{"formula": "Fe7Sn4", "sg": "P-6m2", "xc": "AM05", "net spin moment [Bohr magnetons per atom]": 1.41}
{"formula": "Fe2PBr", "sg": "R-3m, #166", "case": "P = 3 GPa", "xc": "PBE", "net spin moment [Bohr magnetons per atom]": 0.51}
{"formula": "LuAg2RuO4", "sg": "C2/m, #12", "xc": "r2SCAN", "net spin moment [Bohr magnetons per atom]": 0.12}
{"formula": "MnSnN2", "sg": "P3m1", "case": "+0.75% biaxial strain in the (0001) plane", "xc": "rev-vdW-DF2", "net spin moment [Bohr magnetons per atom]": 0.60}